Computed values

the second transition state in the aqueous cleavage of the Al-As bond of AlCl2(H2O)-AsH2 (a cluster model of AlAs) by acid hydrolysis with H3O⁺, 3 further explicit waters, etchant at 1 mol/L, hydrolysis; at this point: Al-As breaks | B3LYP-D4/C-PCM | Al-As distance (bond to the leaving group): 3.293 Å | magnitude of the imaginary frequency: 37 cm-1